{"formula": "monoclinic Mn₃La₂BaN₆", "sg": "C2, #5", "xc": "r²SCAN", "relative mass loss Δm/m_0 for the first N₂ release step [%]": 1.3}